DFT results

Crystal, Case, Theory, Remark, Result
interstitial H in amorphous InGaZnO4, "168-atom sample no. 4, Fermi level at the conduction band minimum, against ½H2", HISS, a learned potential made the glass; not checked against measurements, "formation energy at the most stable site in charge state +1 -0.90 eV; energy of formation at the most favourable site (charge -1, only the hydride included at -1) 0.20 eV"
homogeneous gas reaction RhCl3 + CH3 → RhCl2 + CH3Cl (abstraction route), -, PBE0-D3(BJ)//ωB97X-D3(BJ), the same calculation in ωB97M-V missed its lab check on transition metals' reaction enthalpies; a ground state's spin is unsure, ΔH_rxn at 298 K -157.2 kJ mol⁻¹
amorphous HfO2 with 6.7 OH per nm², "reaction [C4H4N]* + HfCl4 → Cl* + [C4H4N]HfCl3 at a full inhibitor layer of pyrrole (bound by pyrrole + OH* → C4H4N* + H2O; 3.3 per nm²), 1.19 nm² cell, gas at 10 Pa", transition-state theory on HSE06-D3(BJ)//r2SCAN+rVV10, "not checked against measurements; from a constrained structure, not a true saddle; in the adsorbed product the ligand only bridges to the surface; one patch of a glass that a learned potential made; other bonds change too; the products lie above the transition state; with estimated vibrations", "log10(r_net / s⁻¹) per site at 150 °C, competing reactions neglected 4.1; log10(r_net / s⁻¹) per site at 250 °C, competing reactions neglected 3.9; log10(r_net / s⁻¹) per site at 350 °C, competing reactions neglected 3.4"
a-InGaZnO (In:Ga:Zn = 5:1:6), "O atom (neighbours Ga at 1.88 Å (which has 4 O), In at 2.11 Å (5 O), In at 2.25 Å (6 O); 3.24 Å from the defect) at an O vacancy holding one H (charge -1; as H on metal; the missing O was bonded to 2 In and 2 Zn; nearest metals Zn at 2.0 Å, Zn at 2.1 Å, In at 2.1 Å, In at 2.3 Å and In at 3.7 Å)", LAK ΔSCF on r2SCAN geometries, "not checked against measurements; a learned potential made the glass; metals trap two of the electrons, and in HSE06 such forms are almost never as stable as charge +1; includes a lasting rearrangement of the glass; without the cell's charged background, about 0.2 eV higher per unit of positive charge", "O 1s chemical shift in binding energy, referenced to the average of all O sites in the defect-free film -0.02 eV"
excess Zn atom in non-crystalline Si4O5N2, "charge state 0, averaged over the lowest-energy site in each cell", DFT-r2SCAN, a learned potential made the glass, "Bader effective charge of Zn, positive for electron loss 0.43 e; M_tot 0 Bohr magnetons"
gas-phase dissociative ionization e⁻ + ZnEtCl → ZnEt + Cl⁺ + 2 e⁻, -, B2GP-PLYP-D3(BJ)//ωB97X-D3(BJ), not checked against measurements, thermochemical threshold Eth(0 K) 17.46 eV
a single Mo adatom on Ru(0001) with Ti in a quarter of its top layer, -, DFT-PBEsol, not checked against measurements; the added element's arrangement is assumed, hopping barrier along the easiest diffusion direction 1.575 eV
the gas-phase dissociative electron attachment e⁻ + HfCl2(OH)2 → HfCl2(OH)⁻ + OH, -, ωB97M-V//ωB97X-D3(BJ), not checked against measurements, thermochemical threshold Eth(0 K) 4.70 eV
free-standing (011) slab of nonpolar orthorhombic (Pbcn) ZrO2 with 7 cation layers, "orientation given in the axes of a 5.0 × 5.6 × 5.2 Å cell, both faces clean", r2SCAN+rVV10, "not checked against measurements; the Pbcn crystal isn't quite a minimum; the film left that phase as it relaxed, and what it became depends on the search", "effective co-ordination number of cation layer 1, counting inwards from each face and averaging the two 4.7; effective co-ordination number of cation layer 2, counting inwards from each face and averaging the two 5.6; effective co-ordination number of cation layer 3, counting inwards from each face and averaging the two 6.2; effective co-ordination number of cation layer 4, counting inwards from each face and averaging the two 6.1"
HMe-amd adsorbed on Si-terminated CoSi2(111), "HMe-amd: N,N'-dimethylacetamidine", optB88-vdW//rev-vdW-DF2, the same calculation in rev-vdW-DF2 missed its lab check on binding energies, "adsorption Gibbs free energy ΔG_ads(T, p) at T = 200 °C and p = 10 Pa, harmonic approximation -0.16 eV; adsorption Gibbs free energy ΔG_ads(T, p) at T = 300 °C and p = 10 Pa, harmonic approximation 0.12 eV; adsorption Gibbs free energy ΔG_ads(T, p) at T = 400 °C and p = 10 Pa, harmonic approximation 0.39 eV"
zinc-blende GeSi, "palladium incorporated on the germanium sublattice, modeled as ordered, uncharged defect", DFT-r2SCAN, "rough, as its electronic state depends on the k-points; rough, as an atom is too loosely held to be harmonic", on-site force constant of Pd along the softest direction 9.9 eV/Å²; intermediate principal on-site spring constant k_mid of palladium 10.1 eV/Å²; on-site force constant of Pd along the stiffest direction 15.9 eV/Å²
CHC(CH)CH bound to the silicon-terminated (10-11) face of hexagonal-phase MoSi2, -, r2SCAN+rVV10//rev-vdW-DF2, the same calculation in rev-vdW-DF2 missed its lab check, formation energy w.r.t. CH4(g) + H2(g) 4.40 eV